Calculated properties

HSE06 on r2SCAN+rVV10 geometries predicts that Ti-doped tetragonal ZrO2 (P42/nmc) with 6.25% of the cation sites substituted (epitaxial constraint: polar phase (111), biaxial strain -1%, orientation of lowest energy for this phase, 1 SQS, Zr30Ti2O64) (remark: not checked against measurements) has a computed energy band gap (counting any defect levels) of 5.12 eV. r2SCAN gives off-center N on the Si site in W5Si3 [I4/mcm, no. 140] (Si 4a site) (remark: not checked against measurements) a formation energy relative to the most stable N site in the extreme W-rich limit, where a native defect has zero formation energy of 0.00 eV, a formation energy relative to the most stable N site in the extreme Si-rich limit, where a native defect has zero formation energy of 1.29 eV and a relative formation energy of N (most stable site = 0) at chemical potentials midway between the two limits of 0.35 eV. r2SCAN+rVV10 predicts that Zn at an interstitial site in As2Se3 [C2/m, no. 12] has a r_min(Zn–Se), charge state q = +2 of 2.62 angstrom and a r_min(Zn–As), charge state q = 0 of 2.40 angstrom. HSE06 on r2SCAN+rVV10 geometries gives tetragonal (P42/nmc) ZrO2 with Al on 12.5% of the cation sites and Ta on 12.5% of the cation sites (stress-free, one quasi-random Zr24Al4Ta4O64 cell) (remark: not checked against measurements; the tetragonal cell is distorted, and is tetragonal only on average) a computed energy band gap (counting any defect levels) of 5.35 eV. r2SCAN with spin–orbit coupling gives HfSb2 [Pnnm, no. 58] (r²SCAN meta-GGA geometry, axes labelled b, a, c from longest to shortest) a mean Fermi velocity vF of 3.96 ×10⁵ m/s. scalar-relativistic Hartree-Fock gives the isolated neutral H–Mo diatomic system (lowest electronic state found, head-on collision, vs. center-of-mass energy) (remark: not checked against measurements) a minimum internuclear distance at a collision energy of 1 eV of 1.297 angstrom, a minimum internuclear distance at a collision energy of 3 eV of 1.178 angstrom, a minimum internuclear distance at a collision energy of 10 eV of 0.971 angstrom, a minimum internuclear distance at a collision energy of 30 eV of 0.748 angstrom, a minimum internuclear distance at a collision energy of 100 eV of 0.522 angstrom and a minimum internuclear distance at a collision energy of 300 eV of 0.3393 angstrom. r2SCAN+rVV10 predicts that a Ge dangling bond (backed by two Ge and one Si) near the interface of SiO2 on relaxed Si0.25Ge0.75(001) (0.5 Å into the Si0.25Ge0.75 from interface 2, total charge 0, reaction: Ge• + H2 → Ge-H + H) (remark: one path at one site in one model; the released atom ends up bonded, not free; more than one step, with one saddle converged; the same calculation in HSE06 missed its lab check) has a forward barrier height of 1.43 eV. PBEsol gives a vacancy on Al's site in AlSb [F-43m] (charge -3) (remark: from a small supercell, whose images affect the defect strongly; a lower structure may have been missed; this charge state may not be the stable one) a radial distance r from the vacancy site to each of the 4 nearest Sb atoms of 2.31 angstrom. RPBE + defect scattering theory predicts that substitutional Te in Al [Fm-3m, no. 225] has a residual resistivity per atomic percent in the dilute limit of 1.98 μΩ cm per at.%. r2SCAN ΔSCF on HSE06 geometries gives an O atom (bonded to 3 Al at 1.77 to 1.92 Å; 5.5 Å from the defect's centre; 5.2 Å into the amorphous Al2O3 from the interface) at an O vacancy (charge 0; 5.8 Å into the amorphous Al2O3 from the interface) in a stack of cation-terminated In0.5Ga0.5As(001) capped with Al2O3 (remark: atoms' shifts narrowly missed their lab check; one small model of the interface; the alloy is an ordered stand-in; not converged with the cell's size) an O 1s XPS peak shift toward higher binding energy from the average position inside the amorphous Al2O3 before the defect is introduced of 0.02 eV. optB88-vdW//r2SCAN+rVV10 gives the reaction Ru(cymene)(chd) → Ru(cymene)* + chd* (Ru(cymene)(chd) = (1,3-cyclohexadiene)(p-cymene)ruthenium) at a full inhibitor layer of butanethiol (bound by BuSH → C4H9S* + ½ H2; 5.7 per nm²) on bare Ru(0001) slab (supercell area of 1.57 nm²) (remark: not checked against measurements; a surface atom is drawn up, over an unknown barrier; from a constrained structure, not a true saddle; its electronic state is in doubt) an energy of the transition state with respect to the separated reactants of 7.52 eV, a surface reaction barrier starting from the adsorbed state of 8.41 eV and a change in transition-state energy due to the inhibitor (inhibited − uninhibited, most favorable site on each) of 9.58 eV. optB88-vdW//rev-vdW-DF2 predicts that CH3CH2CH2CH3 adsorbed on Si-terminated C54-TiSi2(111) (remark: the same calculation in rev-vdW-DF2 missed its lab check on binding energies) has an adsorption Gibbs free energy ΔG_ads(T, p) at T = 200 °C and p = 10 Pa, harmonic approximation of 0.64 eV, an adsorption Gibbs free energy ΔG_ads(T, p) at T = 300 °C and p = 10 Pa, harmonic approximation of 0.86 eV and an adsorption Gibbs free energy ΔG_ads(T, p) at T = 400 °C and p = 10 Pa, harmonic approximation of 1.07 eV. rev-vdW-DF2 predicts that atomic Cl adlayer on Al-terminated RuAl(100) (A = 1.07 nm²) has a work function at a coverage of 11.2 per nm² of 6.34 eV and a layer-averaged Bader charge of the adsorbates at a surface density of 11.2 nm⁻² of -0.76 e. collision-limit rate theory on PBE0-D3(BJ)//ωB97X-D3(BJ) gives the gas-phase ligand exchange SiH3N(CH3)2 + AlI3 → SiH3I + Al(N(CH3)2)I2 (remark: not checked against measurements; no saddle was found, and the real rate may be far lower; the pair may be trapped as a complex) a log10 of an upper limit on the rate constant (cm³ molecule⁻¹ s⁻¹) at 100 °C in the high-pressure limit of -12.0, a log10 of an upper limit on the rate constant (cm³ molecule⁻¹ s⁻¹) at 200 °C in the high-pressure limit of -11.5, a log10 of an upper limit on the rate constant (cm³ molecule⁻¹ s⁻¹) at 300 °C in the high-pressure limit of -11.2 and a log10 of an upper limit on the rate constant (cm³ molecule⁻¹ s⁻¹) at 400 °C in the high-pressure limit of -11.0. r2SCAN+rVV10 predicts that a C atom (in C4H9S; bonded to 2 H and 2 C; one of 2 alike) of reacted BuSH (split into C4H9S (on Rh) and H (on Rh)) on Rh(111) (clean surface) (adsorbate coverage of 1.01 per nm²) (remark: other products may be lower) has a minimum C–H bond length of 1.10 angstrom, a longest C-H bond distance of 1.11 angstrom, a d_C-C of 1.52 angstrom and a perpendicular height above the outermost heavy atom of the adsorbate-free substrate of 3.3 angstrom. r2SCAN+rVV10 predicts that Ni_3 cluster adsorbed on Ag(111) (minimum-energy configuration found, non-reacted with the surface) (remark: this method missed its lab check) has a −E_form per atom of the adsorbed cluster, relative to isolated adatoms (positive = stable) of 0.61 eV, an energy to remove one atom from the cluster as an isolated adatom of 1.28 eV, an excess energy per atom relative to the bulk metal of 1.63 eV and an Eb/n relative to isolated gas-phase atoms (positive = bound) of 3.22 eV.